First-principles data

Crystal & Space group & Theory & Mean atomic volume [A^3/atom] \\
\hline
Ag2ClI & R-3m & PET-OMat-S (machine-learned potential) & 26 \\